Simulation summary

Pb$_2$Rh$_2$O$_7$ pyrochlore | DFT (r2SCAN) | computed smallest direct gap: 0.76 eV | computed energy gap including spin-orbit interaction: 0.64 eV
Y$_9$Pt$_{13}$ (space group C2/m) | DFT (r2SCAN) | volume per atom: 20.3 Å³/atom